Formula & Symmetry & Case & Theory & Remark & Vacuum work function [eV] \\
\hline
Y2Fe2CSn2 & C2/m & (010) surface, 6.1 Å film & r2SCAN meta-GGA & doubtful & 4.11 \\
Sc6GeS5 & C2/m & (010) surface, 11.0 Å film & r2SCAN+SOC & - & 2.90 \\
Mg$_{3}$Sc$_{4}$Hf & #123 & (110) surface plane, thickness t = 4.5 Å & r2SCAN+SOC & - & 3.28 \\
Sc5In2Al & I4/mmm & (100) surface, 8.9 Å film & r2SCAN+D3(BJ)-ATM & - & 3.54 \\
HfMnIrRh & #216 & (110) surface plane, thickness t = 8.9 Å & DFT-LDA & - & 4.40 \\
Cu$_{5}$Sb & #12 & (010) surface plane, thickness t = 3.7 Å & HSE06 hybrid DFT & doubtful & 4.06 \\
MoAl$_{4}$ & #87 & (100) surface plane, thickness t = 9.8 Å & HSE06 hybrid DFT & - & 4.66 \\
HgIrCl$_{6}$ & #5 & two-dimensional crystal, 1-layer-thick film & rev-vdW-DF2 & - & 6.99 \\